DFT results

rock-salt TiC (Fm-3m)
functional: WC
electronic density of states near the Fermi level (within about 0.4 eV): 0.162 states/eV per atom

CaCuSnZn2 (Fmm2)
functional: HISS+SOC
electronic density of states near the Fermi level (within about 0.4 eV): 0.347 states/eV per atom

TiCo2Ga (I4/mmm)
functional: DFT (LDA)
electronic density of states near the Fermi level (within about 0.4 eV): 0.720 states/eV per atom
electron spin polarization in an energy window around E_F: 20.27 %
largest local magnetic moment (spin contribution): 0.463 μB

Mg3ZnY2Si4 (Fmmm)
functional: r2SCAN-L
electronic density of states near the Fermi level (within about 0.4 eV): 0.304 states/eV per atom